First-principles data

crystal  space group  case  functional  result
orthorhombic V12Al3Ge  Pmmm  Ga on the Al site (site 2 of 2), site fraction 1/6  r²SCAN+D3(BJ)-ATM  DOS near E_F (about ±0.4 eV) 1.282 states/eV per atom
monoclinic Cs2In2As2O (010) surface  C2/m  10.8 Å thick  mTASK  conduction band minimum below the vacuum level 1.59 eV
cubic MgPtAgGa (110) surface  F-43m  8.9 Å thick  DFT (PBEsol)  WF 4.46 eV
trigonal SnGeTe3  P-31m  freestanding sheet, 3-layer slab  DFT-LDA  cleaving energy 0.28 J m-2